Crystal & Case & Functional & Remark & Net Ru growth per cycle (100 °C) [atoms/nm²] & Net Ru growth per cycle (200 °C) [atoms/nm²] & Net Ru growth per cycle (300 °C) [atoms/nm²] \\
\hline
thermal ALD of Ru on Ru(0001) from Ru(Me-amd)2(CO)2, then (CH3)2NNH2 & doses: 10 Pa for 2 s then 100 Pa for 10 s, with 5 s purges, Me-amd: N,N'-dimethylacetamidinate & a mean-field microkinetic model on rev-vdW-DF2 (worse than guessing on published processes) & this model missed its lab check; the model has no sink for the precursor's carbon, so any that stays limits growth; no growth of Ru, with solid C favoured; that may be false, as this functional puts deposition too far uphill & 0.00 & 0.00 & 0.14 \\